First-principles data

atomic Cl adsorbed on hydroxylated bixbyite In2O3(111), with 3.4 bridging OH per nm², coverage 0.56 per nm²
functional: r²SCAN+rVV10
remark: a self-trapped state could be lower; the gap nearly closes, so it's sensitive to the cell and method
shortest Cl-In bond length between adsorbate and surface: 2.87 angstrom